Calculated properties

IrCu3 in Cmmm by DFT-PBEsol => volume 12.2 Å³/atom
ordered CdSn0.5Ge0.5O3 in R3 by DFT-PBE => density 6.718 g/cm³, mean distance to the nearest neighbour 2.018 Å, lattice constant a 5.379 Å, lattice constant c 15.16 Å
InTe in C2/m, under biaxial strain of -3% in the (001) plane by PBE+D3(BJ) => lattice constant a 12.02 Å, lattice constant b 4.320 Å, lattice constant c 5.026 Å, density 6.551 g/cm³, mean distance to the nearest neighbour 2.847 Å, shortest distance from Te to its first shell of neighbours 2.886 Å; vs lab value: unstrained InTe (I4/mcm): density = 6.29 g/cm³ (298 K)
ordered Sn0.25Si0.25Ge0.5 in R3m, under biaxial strain of +1% in the (0001) plane by DFT-PBE => density of states within about 0.2 eV of the Fermi level 0.057 states/eV per atom, energy relative to the unstrained cell 1.868 meV/atom, mean in-plane stress, positive in tension 1.256 GPa
InGa2B2P5 in I-4m2, -0.5% biaxial strain in the (001) plane by DFT-PBEsol => volume 17.1 Å³/atom
ordered In0.5Al0.5P0.5Sb0.5 in Pmm2 by PET-OMat-S (machine-learned potential) => formation energy -0.21 eV/atom
WIrO4 in Cmmm, [010] axis strained uniaxially by -2.4% by PET-OMat-S (machine-learned potential) => energy relative to the unstrained cell 8.512 meV/atom, uniaxial stress, positive in tension -9.926 GPa
Ga2NP in R3m, [0001] axis strained uniaxially by -2.4% by SCAN => calculated band gap 0.00 eV
Li2Co12P7 in P-6 by DFT-PBE => net magnetic moment 0.00 μB/atom
Mg2Cd2Zn3S7 in R3m by SevenNet-0+D3(BJ) (machine-learned potential) => volume 21.8 Å³/atom
CoNi2Cl6, atomically thin sheet by DFT-PBEsol => electron affinity 5.91 eV
PtPdTe2S2 in Pm, under biaxial strain of +1.6% in the (001) plane by DFT (LDA) => density of states within about 0.2 eV of the Fermi level 0.371 states/eV per atom